cubic TaSn [P2_13] by TM => density of states within about 0.2 eV of the Fermi level 0.361 states/eV per atom
orthorhombic lithium stannate [Cmmm] by GGA-PBEsol => bulk modulus 119 GPa